DFT-r2SCAN run on monoclinic TlAcSe2O8 (space group No. 12) finished: m_h* (∥ b) = 3.5 mₑ, hole mass m_h at 11 degrees from [10−1] = 3.7 mₑ, hole mass m_h at 15 degrees from [101] = 15 mₑ
DFT-r2SCAN run on orthorhombic PtSc2Sb (space group No. 38) (remark: metallic, and in good metals electrons carry most of the heat) finished: Pugh's ratio B/G = 2.12, compressional wave velocity = 4.56 km s⁻¹, S-wave velocity V_S = 2.46 km s⁻¹, v_m = 2.74 km s⁻¹, Debye temperature = 295 K, minimum lattice thermal conductivity = 0.69 W m⁻¹ K⁻¹